DFT results

| Crystal | Symmetry | System | Functional | Mean initial-state Si 2p3/2 core-level binding energy [eV] | Range of initial-state Si 2p3/2 binding energies across sites [eV] |
|---|---|---|---|---|---|
| HfSiO4 (hafnium silicate) | I41/amd, no. 141 | element: Si | r²SCAN, initial state alone | 97.16 | 0.00 |